Computed values

formula, symmetry, method, formation energy from the elements [eV atom⁻¹]
AtBiS, P2_1/m, r²SCAN, -0.6
Sb3GaSe2S2Te2, Cm, PET-OMAD-S+D3(BJ) (machine-learned potential), -0.3